Calculated properties

Formula & Case & Functional & Remark & Substitution energy (against bulk Be and bulk Ta) [eV] \\
\hline
amorphous Ru₅₀Ta₅₀ with one Ta atom replaced by Be & averaged over the different sites & r²SCAN & not checked against measurements; a learned potential made the glass; only 2 sites gave a value & 0.68 \\